Formula; System; Theory; Remark; Zero-point correction to E_ads before reaction [eV]
hexagonal wurtzite ZnO(0001) surface hydroxylated with 5.6 bridge-bonded OH per nm²; reaction OH* + EtOH → OEt* + H2O (surface group's replacement), 1.08 nm² supercell; r2SCAN+rVV10; "a more strongly bound state lies off this path; the polar slab has an unscreened field"; 0.00